Relaxed structures from a DFT study of these cases:
- Mg on Ga's site with added H near the interface of Al2O3 on Al0.25Ga0.75N(0001)
- Mg on Ga's site near the interface of Al2O3 on Al0.25Ga0.75N(0001)

They can include metastable forms and reference structures, such as a clean host or a free molecule. Learned potentials proposed many of the starting structures, and made any amorphous part.

A periodic cell (Al71Ga55H5MgN75O79, charge +1, net moment 1 μB), relaxed in r2SCAN:
286
Lattice="11.4785 0 0 -0.4415 11.47 0 -0.3357 -0.4538 23.5157" pbc="T T T"
N 3.485 0.89 0.012
N 5.573 3.181 0.039
N 8.716 2.403 0.149
N 2.525 4.004 0.117
N 10.943 4.8 0.11
N 7.841 5.498 0.066
N 0.796 10.093 0.06
N 0.349 1.687 0.193
N 4.708 6.294 0.2
N 6.918 8.596 0.184
N 6.53 0.167 0.312
N 1.729 7.085 0.275
N 10.036 7.848 0.325
N 3.943 9.332 0.251
N 9.109 10.925 0.329
Al 5.168 1.46 0.72
Ga 2.175 2.182 0.714
Ga 10.468 3.012 0.743
Ga 7.342 3.725 0.681
Ga 4.316 4.471 0.758
Ga 1.214 5.26 0.798
Ga 9.566 6.008 0.808
Ga 6.535 6.768 0.774
Al 3.481 7.578 0.839
Ga 2.56 10.626 0.752
Ga 10.951 11.342 0.8
Al 8.276 0.723 0.875
Ga 0.348 8.357 0.85
Ga 8.663 9.095 0.897
Al 5.66 9.84 0.853
N 5.165 1.393 2.668
N 2.146 2.17 2.693
N 10.509 2.973 2.7
N 7.392 3.728 2.684
N 4.309 4.491 2.72
N 6.52 6.798 2.731
N 3.393 7.559 2.729
N 5.656 9.892 2.742
N 2.546 10.668 2.716
N 10.944 11.373 2.744
N 8.234 0.685 2.755
N 1.234 5.305 2.753
N 9.609 6.018 2.764
N 0.387 8.307 2.794
N 8.722 9.09 2.816
Al 6.497 0.183 3.334
Al 3.437 0.931 3.328
Ga 0.361 1.698 3.348
Ga 8.73 2.475 3.349
Ga 5.632 3.19 3.312
Ga 2.541 3.973 3.336
Ga 4.749 6.283 3.345
Ga 3.864 9.364 3.34
Ga 10.946 4.747 3.381
Ga 7.831 5.502 3.357
Al 1.678 7.045 3.375
Ga 10.067 7.808 3.4
Ga 6.948 8.579 3.401
Ga 0.804 10.114 3.395
Ga 9.161 10.893 3.387
N 6.516 0.18 5.235
N 3.401 0.898 5.245
N 0.31 1.721 5.306
N 8.78 2.478 5.307
N 5.64 3.213 5.27
N 2.54 3.975 5.289
N 10.928 4.703 5.338
N 7.81 5.542 5.308
N 4.793 6.311 5.302
N 1.663 7.034 5.273
N 6.98 8.562 5.349
N 3.834 9.386 5.292
N 0.822 10.127 5.338
N 9.168 10.846 5.337
N 10.031 7.84 5.353
Ga 8.279 0.683 5.919
Ga 5.169 1.429 5.894
Ga 2.094 2.19 5.94
Al 10.502 2.955 5.947
Ga 7.409 3.734 5.913
Ga 4.315 4.507 5.883
Ga 1.219 5.256 5.949
Al 6.528 6.807 5.904
Ga 3.427 7.581 5.91
Al 8.72 9.098 5.949
Ga 5.626 9.869 5.907
Al 2.547 10.635 5.919
Ga 11.385 -0.083 5.955
Ga 9.602 6.024 5.955
Ga 0.348 8.33 5.97
N 5.158 1.443 7.843
N 4.27 4.489 7.824
N 6.539 6.802 7.793
N 8.691 9.157 7.821
N 2.579 10.618 7.819
N -0.055 -0.058 7.915
N 8.275 0.72 7.877
N 2.061 2.223 7.918
N 10.505 2.88 7.856
N 7.425 3.683 7.865
N 1.257 5.217 7.924
N 9.607 5.943 7.873
N 3.455 7.613 7.861
N 0.416 8.33 7.895
N 5.568 9.881 7.855
Ga 5.625 3.226 8.432
Ga 4.771 6.287 8.408
Ga 6.954 8.624 8.419
Ga 6.5 0.191 8.492
Ga 3.4 0.922 8.506
Al 0.338 1.675 8.54
Al 8.751 2.45 8.457
Al 2.576 3.961 8.476
Ga 10.908 4.699 8.492
Ga 7.849 5.503 8.455
Ga 1.695 7.048 8.491
Al 3.85 9.374 8.464
Ga 0.824 10.088 8.521
Ga 9.186 10.891 8.48
Mg 10.05 7.801 8.553
N 8.779 2.464 10.345
N 4.786 6.264 10.327
N 5.599 3.26 10.369
N 2.659 3.97 10.387
N 7.805 5.513 10.414
N 6.904 8.691 10.367
N 3.848 9.409 10.363
N 9.217 10.905 10.44
N 6.458 0.203 10.457
N 3.373 0.89 10.477
N 0.313 1.661 10.493
N 10.896 4.654 10.474
N 1.735 7.005 10.473
N 0.868 10.055 10.5
N 10.088 7.729 10.698
Ga 7.391 3.692 10.913
Ga 1.247 5.186 10.892
Ga 5.121 1.511 11.032
Al 10.469 2.895 11.048
Al 4.386 4.553 10.986
Ga 6.51 6.848 10.966
Ga 3.53 7.586 10.97
Ga 8.63 9.207 11.01
Al 5.572 9.913 10.987
Ga 8.266 0.702 11.064
Ga 2.089 2.223 11.069
Al 2.566 10.611 11.114
Ga -0.053 -0.191 11.191
Ga 9.526 5.856 11.19
Ga 0.492 8.279 11.163
H 9.983 7.865 11.719
H 8.303 0.665 12.598
O 7.34 3.357 12.747
O 4.755 4.763 12.741
O 1.171 4.992 12.72
O 6.609 7.336 12.726
O 5.339 9.904 12.728
O 4.734 2.025 12.849
O 3.885 7.471 12.776
O 9.061 8.945 12.817
O 10.408 2.97 12.871
O 2.595 10.783 12.909
O 1.871 2.424 12.986
O 9.016 6.091 13.012
O -0.243 10.716 12.991
O 0.268 7.881 13.054
Al 5.694 3.386 13.627
Al 8.153 7.626 13.583
Al 0.515 3.566 13.674
Al 5.326 8.288 13.701
Al 8.761 2.846 13.754
Al 4.001 6.023 13.804
Al 0.854 6.368 13.794
Al 4.172 10.734 13.836
Al 3.318 2.174 13.99
Al 10.592 9.199 13.987
Al 1.145 11.164 14.191
O 8.687 1.274 14.617
O -0.352 5.34 14.591
O 2.421 6.167 14.656
O 5.547 0.403 14.818
O 4.147 3.553 14.836
Al 9.349 5.692 14.81
O 6.969 8.561 14.757
O 5.112 6.769 14.918
O 4.249 9.303 14.866
O 3.096 0.694 14.996
O 9.618 7.603 14.975
O 0.436 0.805 15.056
O 6.692 2.915 15.083
O 9.034 3.944 15.058
O 0.743 9.654 15.124
O 9.47 10.195 15.118
Al 10.164 0.45 15.263
Al 7.045 1.088 15.441
O 0.877 3.354 15.404
O 7.535 5.856 15.508
Al 7.998 9.549 15.855
Al 6.514 7.231 16.018
Al 7.501 4.141 16.18
Al -0.098 4.743 16.334
Al 4.513 0.762 16.358
Al 2.365 6.363 16.425
O 7.266 11.017 16.419
Al 0.557 1.932 16.555
Al 4.349 3.875 16.582
Al 4.036 9.038 16.56
O 2.52 8.112 16.731
O 10.31 1.289 16.782
O 9.755 5.693 16.806
Al 0.994 9.119 16.778
O 0.741 6.163 16.861
Al 9.658 7.475 16.913
O 6.15 1.351 17.04
O 7.993 8.164 16.976
O 3.814 2.279 17.123
O 5.932 4.439 17.218
O 5.315 7.951 17.223
O 3.267 5.122 17.293
O 10.807 8.789 17.297
O 3.953 10.669 17.298
O -0.201 3.417 17.551
O 8.488 3.712 17.666
Al 7.157 0.303 17.942
O 1.516 1.329 17.991
Al 9.609 2.393 17.954
O 1.569 9.814 18.364
Al 9.078 5.254 18.557
O 8.483 1.12 18.658
Al 3.26 2.239 18.802
O 9.725 7.116 18.855
Al 5.066 7.587 18.946
Al 5.887 4.553 19.043
Al 10.275 9.22 18.973
Al 1.519 -0.078 19.102
O 5.897 10.715 19.094
O 2.103 3.597 19.212
Al 2.921 5.227 19.243
O 8.677 10.027 19.204
Al 4.081 10.577 19.218
O -0.635 10.932 19.179
Al 0.276 3.368 19.337
O 4.646 5.924 19.306
O 3.741 8.736 19.263
O 1.681 6.567 19.352
O 3.396 0.534 19.472
O 10.556 2.068 19.481
O 4.787 3.196 19.519
O 10.639 4.846 19.499
Al 1.943 8.371 19.524
Al 9.843 0.399 19.564
O 7.523 5.131 19.57
Al -0.184 6.58 19.693
Al 7.103 9.61 19.723
O 6.496 8.015 19.804
O 0.114 8.435 19.95
O 1.577 -0.34 21.019
O 6.699 1.987 21.222
O 0.538 3.527 21.22
O 3.034 5.045 21.173
O 3.979 10.535 21.192
O 9.287 0.531 21.292
O 2.041 8.589 21.345
O 3.4 2.21 21.428
Al 5.214 2.856 21.399
O 5.786 4.677 21.42
Al 3.177 0.382 21.544
O 8.922 3.768 21.467
Al 7.581 5.05 21.503
O 10.813 6.293 21.457
O 7.225 9.68 21.495
O 8.012 6.844 21.603
O 4.817 7.561 21.595
O 10.013 9.2 21.619
Al 0.466 9.52 21.623
Al 2.231 3.559 21.746
Al 10.582 4.468 21.701
Al 6.618 7.995 21.749
Al 8.322 2.039 21.762
Al 4.462 5.815 21.843
Al 3.664 8.925 21.899
Al 9.622 7.463 22.011
Al 8.739 10.397 22.024
H 0.006 1.211 22.686
H 6.223 -0.305 22.801
H 1.356 6.655 22.77

A periodic cell (Al71Ga55H5MgN75O79), relaxed in r2SCAN:
286
Lattice="11.4785 0 0 -0.4415 11.47 0 -0.3357 -0.4538 23.5157" pbc="T T T"
N 3.489 0.888 0.012
N 5.575 3.181 0.033
N 8.72 2.401 0.148
N 2.526 4.003 0.12
N 10.946 4.798 0.117
N 7.843 5.498 0.063
N 0.798 10.092 0.06
N 0.352 1.685 0.195
N 4.708 6.293 0.202
N 6.919 8.596 0.183
N 6.533 0.166 0.312
N 1.731 7.083 0.277
N 10.038 7.846 0.324
N 3.945 9.33 0.253
N 9.111 10.923 0.329
Al 5.172 1.461 0.724
Ga 2.177 2.181 0.722
Ga 7.347 3.723 0.687
Ga 10.472 3.008 0.752
Ga 4.319 4.466 0.766
Ga 1.217 5.257 0.809
Ga 9.568 6.005 0.816
Ga 6.537 6.766 0.781
Al 3.482 7.575 0.846
Ga 2.561 10.625 0.76
Ga 10.954 11.341 0.807
Al 8.28 0.722 0.879
Ga 0.349 8.354 0.857
Ga 8.665 9.093 0.904
Al 5.662 9.838 0.859
N 5.166 1.395 2.667
N 2.148 2.17 2.695
N 10.51 2.972 2.703
N 7.393 3.729 2.684
N 4.31 4.491 2.723
N 6.519 6.799 2.733
N 3.391 7.56 2.732
N 5.655 9.894 2.744
N 2.545 10.669 2.718
N 10.944 11.372 2.747
N 8.234 0.685 2.756
N 1.234 5.305 2.758
N 9.608 6.018 2.767
N 0.386 8.306 2.796
N 8.721 9.09 2.818
Al 6.497 0.185 3.337
Al 3.438 0.933 3.331
Ga 5.634 3.195 3.317
Ga 2.542 3.977 3.341
Ga 3.863 9.365 3.345
Ga 0.36 1.698 3.351
Ga 8.73 2.477 3.352
Ga 10.944 4.749 3.385
Ga 7.829 5.505 3.362
Ga 4.748 6.284 3.35
Al 1.676 7.046 3.38
Ga 10.063 7.808 3.406
Ga 6.947 8.58 3.407
Ga 0.802 10.114 3.4
Ga 9.158 10.892 3.393
N 6.516 0.179 5.236
N 3.402 0.897 5.247
N 0.311 1.72 5.308
N 8.781 2.479 5.309
N 5.642 3.213 5.274
N 2.542 3.974 5.294
N 10.927 4.703 5.341
N 7.809 5.544 5.312
N 4.794 6.312 5.307
N 1.663 7.034 5.275
N 3.833 9.386 5.295
N 0.822 10.127 5.342
N 9.168 10.844 5.34
N 10.029 7.841 5.357
N 6.98 8.562 5.353
Ga 8.281 0.683 5.92
Ga 5.171 1.429 5.894
Ga 2.095 2.19 5.938
Al 10.503 2.955 5.944
Ga 7.412 3.734 5.914
Ga 4.317 4.506 5.884
Ga 1.22 5.253 5.947
Al 6.53 6.805 5.906
Ga 3.428 7.579 5.912
Ga 5.627 9.868 5.909
Al 2.547 10.633 5.92
Ga 11.386 -0.085 5.956
Ga 9.604 6.021 5.956
Ga 0.348 8.326 5.971
Al 8.722 9.095 5.955
N 5.156 1.446 7.846
N 4.27 4.492 7.828
N 6.539 6.805 7.797
N 8.689 9.158 7.825
N 2.575 10.62 7.82
N -0.058 -0.058 7.918
N 8.273 0.726 7.88
N 2.058 2.225 7.921
N 10.503 2.88 7.856
N 7.424 3.688 7.869
N 1.257 5.217 7.928
N 9.607 5.944 7.877
N 3.456 7.616 7.866
N 0.413 8.329 7.899
N 5.564 9.884 7.859
Ga 5.623 3.23 8.428
Ga 7.847 5.51 8.448
Ga 4.771 6.293 8.403
Ga 6.95 8.632 8.413
Ga 6.498 0.194 8.486
Ga 3.398 0.923 8.5
Al 0.333 1.675 8.532
Al 8.747 2.454 8.451
Al 2.574 3.965 8.471
Ga 10.905 4.702 8.483
Ga 1.693 7.053 8.482
Mg 10.044 7.806 8.537
Al 3.848 9.378 8.459
Ga 0.819 10.088 8.513
Ga 9.178 10.892 8.471
N 8.778 2.468 10.345
N 4.784 6.267 10.329
N 5.597 3.262 10.371
N 2.658 3.971 10.387
N 7.802 5.516 10.415
N 6.903 8.694 10.369
N 3.846 9.412 10.364
N 9.214 10.908 10.44
N 6.457 0.205 10.458
N 3.372 0.891 10.478
N 0.311 1.663 10.492
N 10.894 4.656 10.475
N 1.733 7.006 10.475
N 0.866 10.058 10.501
N 10.085 7.731 10.7
Ga 7.39 3.695 10.907
Ga 1.245 5.187 10.884
Ga 5.121 1.512 11.025
Al 10.467 2.898 11.041
Al 4.385 4.556 10.98
Ga 6.509 6.852 10.959
Ga 3.528 7.587 10.963
Ga 8.632 9.207 11
Al 5.571 9.915 10.981
Ga 8.265 0.705 11.057
Ga 2.088 2.224 11.06
Al 2.564 10.612 11.109
Ga -0.055 -0.189 11.183
Ga 9.524 5.858 11.179
Ga 0.489 8.28 11.151
H 9.984 7.863 11.72
H 8.299 0.679 12.593
O 7.339 3.362 12.748
O 4.748 4.761 12.743
O 1.168 4.989 12.718
O 6.605 7.335 12.726
O 5.339 9.905 12.727
O 3.882 7.474 12.775
O 9.057 8.951 12.816
O 4.737 2.022 12.851
O 10.409 2.968 12.869
O 2.594 10.786 12.909
O 1.873 2.421 12.985
O 9.015 6.095 13.011
O -0.245 10.717 12.99
O 0.264 7.884 13.054
Al 5.694 3.387 13.623
Al 8.151 7.629 13.575
Al 8.762 2.846 13.746
Al 0.519 3.559 13.665
Al 5.324 8.288 13.695
Al 3.997 6.026 13.799
Al 0.85 6.368 13.787
Al 4.173 10.734 13.832
Al 3.32 2.172 13.986
Al 10.59 9.202 13.977
Al 1.145 11.165 14.185
O 8.686 1.277 14.619
O -0.356 5.348 14.593
O 2.417 6.168 14.653
O 5.546 0.401 14.82
O 4.146 3.548 14.839
Al 9.345 5.695 14.805
O 6.967 8.561 14.755
O 5.108 6.769 14.917
O 4.247 9.303 14.865
O 3.095 0.697 14.998
O 0.435 0.807 15.05
O 9.611 7.605 14.976
O 6.687 2.914 15.085
O 9.031 3.945 15.053
O 0.745 9.658 15.124
O 9.471 10.196 15.117
Al 10.165 0.451 15.258
Al 7.044 1.089 15.44
O 0.872 3.355 15.398
O 7.531 5.854 15.512
Al 8 9.547 15.85
Al 6.511 7.231 16.014
Al 7.5 4.139 16.179
Al -0.102 4.742 16.329
Al 4.511 0.761 16.358
Al 2.362 6.36 16.422
O 7.266 11.014 16.416
Al 0.558 1.93 16.551
Al 4.351 3.873 16.583
Al 4.034 9.036 16.559
O 2.518 8.11 16.728
O 10.31 1.286 16.778
O 9.752 5.694 16.805
Al 0.993 9.121 16.777
O 0.741 6.157 16.865
Al 9.655 7.476 16.91
O 6.151 1.347 17.041
O 7.991 8.164 16.975
O 3.816 2.277 17.13
O 5.934 4.433 17.224
O 5.313 7.95 17.221
O 3.269 5.122 17.288
O 10.807 8.789 17.295
O 3.953 10.667 17.297
O -0.201 3.412 17.545
O 8.491 3.708 17.663
Al 7.16 0.299 17.94
O 1.512 1.319 17.982
Al 9.613 2.39 17.951
O 1.569 9.811 18.363
Al 9.079 5.252 18.555
O 8.487 1.117 18.653
Al 3.275 2.243 18.815
O 9.725 7.122 18.854
Al 5.066 7.586 18.945
Al 10.274 9.214 18.975
Al 1.52 -0.078 19.1
Al 5.89 4.551 19.053
O 5.898 10.713 19.092
O 2.104 3.595 19.203
Al 2.924 5.224 19.245
O 8.675 10.024 19.197
Al 4.081 10.575 19.219
O -0.635 10.927 19.18
Al 0.277 3.372 19.334
O 4.647 5.922 19.3
O 3.74 8.734 19.257
O 1.685 6.566 19.353
O 3.398 0.532 19.467
O 10.56 2.066 19.478
O 4.789 3.195 19.524
O 10.645 4.85 19.48
Al 1.944 8.37 19.526
Al 9.845 0.397 19.564
O 7.528 5.129 19.57
Al -0.184 6.577 19.691
Al 7.105 9.608 19.723
O 6.496 8.014 19.802
O 0.116 8.43 19.948
O 1.579 -0.342 21.017
O 6.709 1.994 21.212
O 0.541 3.535 21.215
O 3.038 5.041 21.171
O 3.977 10.531 21.189
O 9.289 0.527 21.289
O 2.044 8.589 21.344
O 3.397 2.208 21.423
Al 5.222 2.853 21.421
O 5.788 4.68 21.415
O 8.93 3.768 21.467
Al 7.586 5.049 21.514
O 10.81 6.287 21.453
O 7.229 9.679 21.493
Al 3.177 0.38 21.552
O 8.014 6.845 21.6
O 4.817 7.56 21.591
O 10.014 9.198 21.612
Al 0.468 9.52 21.63
Al 10.586 4.465 21.724
Al 8.326 2.038 21.768
Al 2.232 3.559 21.756
Al 6.62 7.994 21.756
Al 4.463 5.814 21.852
Al 3.665 8.923 21.906
Al 9.623 7.46 22.016
Al 8.741 10.396 22.028
H 0.01 1.208 22.689
H 6.227 -0.306 22.802
H 1.358 6.652 22.772

A periodic cell (Al71Ga55H5MgN75O79), relaxed in r2SCAN:
286
Lattice="11.4785 0 0 -0.4415 11.47 0 -0.3357 -0.4538 23.5157" pbc="T T T"
N 3.487 0.882 0.01
N 5.572 3.174 0.03
N 8.717 2.394 0.138
N 2.526 3.995 0.114
N 10.944 4.792 0.106
N 7.838 5.492 0.061
N 0.796 10.086 0.054
N 0.353 1.678 0.182
N 4.704 6.287 0.194
N 6.915 8.592 0.177
N 3.943 9.325 0.248
N 6.529 0.162 0.305
N 1.73 7.079 0.268
N 10.035 7.841 0.321
N 9.108 10.919 0.321
Al 5.168 1.455 0.72
Ga 2.177 2.175 0.714
Ga 10.47 2.999 0.731
Ga 7.343 3.714 0.673
Ga 4.318 4.462 0.759
Ga 1.217 5.251 0.79
Ga 9.566 5.998 0.802
Ga 6.531 6.762 0.767
Al 3.48 7.571 0.837
Ga 0.349 8.349 0.845
Ga 2.56 10.62 0.752
Ga 10.952 11.336 0.793
Al 8.276 0.717 0.868
Ga 8.66 9.09 0.891
Al 5.658 9.836 0.851
N 8.229 0.682 2.746
N 5.163 1.391 2.665
N 2.147 2.164 2.69
N 10.509 2.957 2.685
N 7.389 3.719 2.673
N 4.31 4.487 2.72
N 1.238 5.299 2.742
N 6.51 6.798 2.72
N 3.389 7.556 2.724
N 5.649 9.893 2.736
N 2.544 10.665 2.713
N 10.943 11.366 2.734
N 9.605 6.008 2.762
N 0.385 8.301 2.787
N 8.715 9.089 2.807
Al 6.494 0.181 3.332
Al 3.436 0.927 3.328
Ga 0.361 1.689 3.341
Ga 8.728 2.471 3.339
Ga 5.631 3.189 3.312
Ga 2.544 3.97 3.334
Ga 10.954 4.73 3.346
Ga 7.812 5.496 3.325
Ga 4.742 6.282 3.345
Ga 3.859 9.361 3.341
Al 1.675 7.04 3.367
Ga 10.06 7.811 3.376
Ga 6.939 8.579 3.39
Ga 0.8 10.111 3.388
Ga 9.156 10.894 3.376
N 6.513 0.178 5.233
N 3.402 0.892 5.247
N 0.314 1.71 5.301
N 8.779 2.477 5.301
N 5.643 3.212 5.274
N 2.544 3.969 5.289
N 10.936 4.679 5.304
N 7.786 5.537 5.284
N 4.79 6.313 5.305
N 1.659 7.024 5.263
N 10.016 7.829 5.338
N 6.969 8.562 5.333
N 3.827 9.383 5.292
N 0.818 10.121 5.331
N 9.166 10.848 5.321
Ga 9.586 5.983 5.791
Ga 8.278 0.68 5.916
Ga 5.171 1.428 5.896
Ga 2.096 2.184 5.938
Al 10.506 2.938 5.929
Ga 7.412 3.729 5.905
Ga 4.319 4.506 5.883
Ga 1.223 5.245 5.937
Al 6.523 6.814 5.895
Ga 3.42 7.578 5.913
Ga 0.346 8.322 5.943
Al 8.705 9.103 5.924
Ga 5.62 9.868 5.909
Al 2.542 10.629 5.919
Ga 11.381 -0.093 5.954
H 10.5 6.546 7.715
N 5.163 1.467 7.847
N 10.508 2.853 7.845
N 4.282 4.502 7.826
N 9.703 5.903 7.773
N 6.555 6.827 7.788
N 8.641 9.215 7.777
N 2.566 10.617 7.82
N -0.064 -0.071 7.915
N 8.261 0.748 7.874
N 2.06 2.226 7.92
N 7.471 3.747 7.865
N 1.255 5.212 7.922
N 3.445 7.617 7.867
N 0.383 8.302 7.867
N 5.55 9.895 7.856
Ga 5.645 3.252 8.435
Ga 4.771 6.306 8.411
Ga 6.941 8.663 8.438
Ga 6.492 0.202 8.495
Ga 3.402 0.925 8.508
Al 0.343 1.653 8.542
Al 8.749 2.46 8.463
Al 2.588 3.966 8.476
Ga 10.965 4.596 8.534
Ga 7.839 5.562 8.48
Ga 1.681 7.058 8.512
Al 3.843 9.381 8.47
Ga 0.816 10.075 8.527
Ga 9.158 10.922 8.491
Mg 10 8.049 8.624
N 8.785 2.472 10.347
N 4.783 6.283 10.331
N 5.62 3.279 10.372
N 2.665 3.98 10.388
N 7.838 5.551 10.411
N 6.937 8.707 10.381
N 3.853 9.416 10.369
N 6.46 0.209 10.46
N 3.374 0.893 10.48
N 0.31 1.674 10.493
N 10.889 4.679 10.485
N 1.7 7.029 10.492
N 0.853 10.04 10.502
N 9.21 10.884 10.451
N 10.061 7.76 10.58
Ga 7.42 3.724 10.918
Ga 1.249 5.202 10.899
Ga 5.129 1.521 11.026
Al 4.395 4.567 10.983
Ga 6.514 6.878 10.961
Ga 3.501 7.598 10.976
Al 5.593 9.912 10.99
Ga 8.277 0.687 11.065
Ga 2.09 2.229 11.065
Al 10.466 2.916 11.061
Ga 8.743 9.112 11.056
Al 2.552 10.601 11.112
Ga -0.059 -0.194 11.184
Ga 9.56 6.022 11.204
Ga 0.339 8.252 11.178
H 8.296 0.709 12.599
O 4.75 4.766 12.744
O 1.165 4.996 12.727
O 6.61 7.336 12.732
O 5.344 9.9 12.732
O 4.741 2.031 12.847
O 7.347 3.378 12.752
O 3.883 7.473 12.78
O 10.411 2.97 12.882
O 9.041 8.992 12.883
O 2.596 10.79 12.91
O 1.875 2.431 12.987
O 8.998 6.09 13.033
O -0.244 10.725 12.995
O 0.253 7.886 13.094
Al 5.699 3.393 13.624
Al 8.163 7.637 13.578
Al 0.518 3.567 13.679
Al 5.331 8.283 13.7
Al 8.762 2.847 13.758
Al 3.994 6.026 13.805
Al 0.842 6.373 13.802
Al 4.174 10.725 13.829
Al 3.324 2.174 13.985
Al 10.578 9.195 13.968
Al 1.144 11.166 14.19
O 8.69 1.272 14.626
O -0.359 5.339 14.605
O 2.415 6.164 14.662
O 5.543 0.397 14.815
O 4.15 3.55 14.84
Al 9.338 5.692 14.813
O 6.964 8.551 14.771
O 5.108 6.763 14.922
O 4.246 9.297 14.866
O 3.094 0.704 15
O 9.604 7.59 15.003
O 0.437 0.813 15.054
O 6.691 2.908 15.082
O 9.033 3.939 15.07
O 0.76 9.67 15.138
O 9.489 10.19 15.154
Al 10.17 0.445 15.264
Al 7.044 1.08 15.436
O 0.878 3.355 15.411
O 7.527 5.842 15.54
Al 8.005 9.54 15.856
Al 6.511 7.225 16.021
Al 7.498 4.129 16.189
Al -0.106 4.738 16.339
Al 4.507 0.757 16.352
Al 2.36 6.354 16.429
O 7.259 11.006 16.414
Al 0.559 1.928 16.554
Al 4.348 3.867 16.585
Al 4.032 9.03 16.557
O 2.517 8.103 16.739
O 10.314 1.28 16.787
O 9.754 5.686 16.828
Al 0.996 9.121 16.781
O 0.743 6.144 16.881
Al 9.652 7.47 16.915
O 6.146 1.343 17.037
O 7.99 8.165 16.994
O 3.812 2.272 17.129
O 5.929 4.418 17.231
O 5.309 7.944 17.225
O 3.269 5.117 17.297
O 10.816 8.772 17.307
O 3.95 10.662 17.295
O -0.206 3.408 17.554
O 8.485 3.699 17.675
Al 7.155 0.293 17.935
O 1.512 1.322 17.994
Al 9.609 2.383 17.954
O 1.573 9.809 18.37
Al 9.076 5.246 18.561
O 8.482 1.107 18.652
Al 3.265 2.234 18.809
O 9.724 7.117 18.871
Al 5.064 7.578 18.946
Al 10.273 9.204 18.978
Al 1.518 -0.084 19.104
Al 5.886 4.543 19.052
O 5.895 10.705 19.088
O 2.101 3.589 19.21
Al 2.921 5.218 19.243
O 8.677 10.019 19.203
Al 4.079 10.569 19.213
O -0.635 10.919 19.181
Al 0.275 3.358 19.337
O 4.645 5.916 19.309
O 3.741 8.729 19.264
O 1.684 6.561 19.359
O 3.397 0.527 19.47
O 10.554 2.058 19.483
O 4.783 3.188 19.526
O 10.64 4.839 19.502
Al 1.945 8.365 19.525
Al 9.842 0.386 19.559
O 7.522 5.125 19.573
Al -0.182 6.573 19.694
Al 7.103 9.599 19.715
O 6.495 8.005 19.801
O 0.119 8.428 19.955
O 1.577 -0.346 21.019
O 6.702 1.984 21.209
O 0.539 3.518 21.218
O 3.033 5.035 21.171
O 3.98 10.528 21.189
O 9.285 0.521 21.285
O 2.045 8.584 21.345
O 3.396 2.2 21.424
Al 5.216 2.845 21.411
O 5.785 4.67 21.416
Al 3.177 0.373 21.546
O 8.923 3.761 21.464
Al 7.581 5.043 21.508
O 10.815 6.286 21.458
O 7.223 9.673 21.488
O 8.012 6.838 21.601
O 4.816 7.554 21.59
O 10.01 9.192 21.612
Al 0.468 9.512 21.622
Al 2.231 3.55 21.749
Al 10.583 4.461 21.701
Al 6.618 7.988 21.747
Al 8.323 2.031 21.756
Al 4.46 5.807 21.842
Al 3.666 8.918 21.899
Al 9.622 7.455 22.009
Al 8.736 10.39 22.019
H 0.017 1.201 22.676
H 6.219 -0.309 22.795
H 1.358 6.651 22.763
